| crystal | symmetry | case | method | calculated electronic band gap [eV] |
|---|---|---|---|---|
| AlCuNiRu | P4mm | ε_[001] = +2%, uniaxial | r2SCAN | 0.00 |
| NbMo5 | Cmmm | +2% biaxial strain in the (001) plane, other dimensions held | RPBE | 0.00 |
| Ge3Si | P-4m2 | - | HSE06 | 0.93 |
| ZnHgMg$_2$O$_4$ | P4/mmm | - | HSE03 | 0.00 |
| InSbS$_3$ | - | two-dimensional crystal | HSE06@PBE | 1.53 |
| thortveitite-type magnesium pyroarsenate | C2/m | - | GW (G0W0@PBEsol) | 5.85 |
| Fe$_2$BiSbO$_6$ | Cm | under biaxial strain of -1% in the (100) plane | PBE | 0.00 |
| NiCoHfSi$_2$ | I$\bar{4}$m2 | under biaxial strain of +3.6% in the (110) plane | PBE | 0.00 |